First-principles data

Sn4Ag3AuBa2 (P-4m2), indium at the gold position, 1 out of 4 / DFT (r2SCAN) / lattice constant a: 4.805 Å / cell length c: 11.66 Å / ⟨d⟩ from the doped site to its 4 NNs: 2.932 Å / volumetric strain based on volume per atom: 0.548 %